| Compound | Symmetry | System | Theory | Remark | Shortest P–C bond length, q = -2 [Å] | Displacement of P from the lattice site in charge state -2 [Å] | Shortest P–C bond length, q = -3 [Å] | Displacement of P from the lattice site in charge state -3 [Å] |
|---|---|---|---|---|---|---|---|---|
| Si2CN4 | No. 41 | P atom occupying a N lattice site, substitutional site 8b, coordination number 1 with C ligands, mean bond length at the site 1.21 Å | DD-RSH-CAM | this charge state isn't settled | 1.78 | 0.49 | 1.81 | 0.49 |